DFT results

[r2SCAN meta-GGA] LiCu3V2F12 (Cmmm): largest local spin magnetic moment μ_spin = 1.830 μB
[DFT (PBE)] YV8Fe4 (Fmmm): largest local spin magnetic moment μ_spin = 0.940 μB
[PBE+U] LiCuCoO2 (Pnma): largest local spin magnetic moment μ_spin = 2.630 μB
[PBE+U] EuIrGe (Pnma): largest local spin magnetic moment μ_spin = 6.710 μB
[vdW-DF-cx] Mn4SeTe3 (Pmm2), +3.6% shear strain between [100] and [001]: largest local spin magnetic moment μ_spin = 3.818 μB
[r2SCAN meta-GGA] AlVO3 (R3c): largest local spin magnetic moment μ_spin = 1.514 μB
[HSEsol] WVMo2S8 (P-6m2): largest local spin magnetic moment μ_spin = 1.112 μB
[PBE+U] K2B2MnO6 (R-3m): largest local spin magnetic moment μ_spin = 3.060 μB
[LAK] ZrMn2 Laves phase (remark: doubtful): largest local spin magnetic moment μ_spin = 1.967 μB
[PBEsol+U] cubic perovskite KNiF3 (Pm-3m), -1.2% uniaxial strain along [110]: largest local spin magnetic moment μ_spin = 1.802 μB; vs measured: unstrained KNiF3 (cubic, Pm-3m): ordered moment 2.2 μB (for Ni, 4.2 K)
[BLYP] CoZnO2 (Cm), -1% biaxial strain in the (001) plane: largest local spin magnetic moment μ_spin = 2.567 μB, strain energy = 0.994 meV atom⁻¹, mean in-plane stress (negative in compression) = -1.401 GPa
[LDA+U] CoZnCr4O8 (F-43m): largest local spin magnetic moment μ_spin = 2.934 μB
[HSE06 hybrid DFT] KLaCr2O6 (P4/mmm), at 8 GPa: largest local spin magnetic moment μ_spin = 1.721 μB
[DFT (PBE)] NaCrTeS4 (P2/m), -4.5% uniaxial strain along [010], other dimensions held: largest local spin magnetic moment μ_spin = 2.823 μB, strain energy = 16.13 meV atom⁻¹, uniaxial stress σ (positive in tension) = -4.892 GPa
[r2SCAN meta-GGA] MgCo2O4 (Fd-3m): largest local spin magnetic moment μ_spin = 0.000 μB
[DFT (PBE)] Sc2RuFe3 (P63/mmc): largest local spin magnetic moment μ_spin = 1.660 μB
[PBEsol+U] cubic perovskite LaFeO3, at 2.5 GPa (remark: doubtful): largest local spin magnetic moment μ_spin = 4.356 μB; vs measured: LaFeO3 (Pnma) at ambient pressure: ordered moment 4.6 μB (for Fe)
[HSE06 hybrid DFT] Ba3PbMn4O12 (P-3m1) (remark: not the ground state): largest local spin magnetic moment μ_spin = 3.033 μB
[DFT (PBE)] V4Ni2B (Fd-3m): largest local spin magnetic moment μ_spin = 0.170 μB
[DFT (PBEsol)] Pb4AlRuTa2O12 (I4/mmm): largest local spin magnetic moment μ_spin = 0.550 μB
[r2SCAN meta-GGA] MgAu2CrF7 (Imma): largest local spin magnetic moment μ_spin = 2.860 μB
[DFT (PBE)] Au2IrV2C5 (Imm2): largest local spin magnetic moment μ_spin = 0.000 μB
[DFT (PBE)] Ca2TiRuO6 (P4/mmm), on the lattice of Sr2TiRuO6 (remark: doubtful): largest local spin magnetic moment μ_spin = 0.494 μB
[HSE06 hybrid DFT] HfWV2O8 (Cmmm), spins ferromagnetic: largest local spin magnetic moment μ_spin = 1.812 μB